DFT results

formula  symmetry  system  theory  thermopower at room temperature for a doping level of 1e+18 cm⁻³ [μV K⁻¹]  thermopower at room temperature for a doping level of 1e+19 cm⁻³ [μV K⁻¹]  thermopower at room temperature for a doping level of 1e+20 cm⁻³ [μV K⁻¹]  thermopower at room temperature for a doping level of 1e+21 cm⁻³ [μV K⁻¹]
Ba₂CaSnTe₄  P2/m  holes in the valence band  HSE06 with spin–orbit coupling  506  319  195  85